Simulation summary

crystal	symmetry	system	theory	remark	result	experiment
Bi16O7SF32(101)	P1	-	r²SCAN+rVV10	-	surface energy 0.52 J/m2	-
Ni4Ga3Si	R3	slab: large	r²SCAN	−0.12 eV on another face	adsorption energy of H by r2SCAN -0.56 eV	-
Ba5SrMg2Si4O16	P2/c	-	r²SCAN	-	density 5.01 g/cm³; energy above competing phases 27 meV/atom; cohesive energy 6.03 eV/atom	-
K24Mg3AlI32	Fm-3m	-	HSE	-	computed band gap 1.44 eV	-
Hg2Zn2TeSe3	C2	-	r²SCAN+rVV10	-	shear modulus 20 GPa; Young's modulus 53 GPa	-
LiNi16Si24Te8	P3m1	-	r²SCAN	-	energy of formation -0.29 eV/atom	-
SiB31P32	R3m	-	r²SCAN+rVV10	-	energy above competing phases 58 meV/atom; cohesive energy 5.33 eV/atom	-
Ta3Ge	P42/n	-	r²SCAN+rVV10	-	share of the equilibrium shape on {001} 4 %	-
BaZrRuGeO(001)	P4/nmm	-	r²SCAN	-	work function 2.62 eV	-
Ti3WP2O12	R-3c	-	HSE	-	net moment 0.00 μB/atom	-
Co7Zn4Si	Immm	-	r²SCAN	-	computed band gap 0.00 eV	-
Li2TlCa4InO8	P2	-	HSE	-	computed band gap 3.37 eV	-
Ca3Ag2Sn2P4	P-3m1	-	r²SCAN+rVV10	-	bulk modulus 50 GPa	-
KS9	C2	-	GGA-PBEsol	-	energy of formation -0.19 eV/atom	-
MgNi2F6	P-31m	-	r²SCAN+U+rVV10	-	bulk modulus 113 GPa	-
GeAs4Se8	F-43m	-	r²SCAN+rVV10	-	volume 25.4 Å³/atom	-
PbLa7GaAl7O24(101)	P1	-	r²SCAN	-	surface energy 1.45 J/m2	-
BaSc35As25S10	Pmm2	-	r²SCAN	-	density 4.52 g/cm³; energy above competing phases 24 meV/atom; cohesive energy 5.17 eV/atom; states at Fermi level 0.26 per eV per atom	-
YNb2C3	P-3m1	-	r²SCAN	-	density 6.86 g/cm³; cohesive energy 7.23 eV/atom; states at Fermi level 0.309 per eV per atom	-
P28S5	Pc	-	HSE	-	computed least direct gap 1.26 eV	-
Ba2Cu2HfS5	C2/m	-	r²SCAN	-	volume 22.2 Å³/atom	-
TaVB3	Cmcm	-	r²SCAN	-	density 9.64 g/cm³; energy above competing phases 19 meV/atom; cohesive energy 7.05 eV/atom; states at Fermi level 0.35 per eV per atom	-
Ba2HfOsO6	Fm-3m	neutral O vacancy, O-rich	GGA-PBEsol	-	defect formation energy 5.29 eV	-
cobalt blue (CoAl2O4)	-	-	r²SCAN+U+rVV10	-	shear modulus 100 GPa; Young's modulus 259 GPa	Young's modulus = 285 GPa (ceramic, 298 K, extrapolated to zero porosity)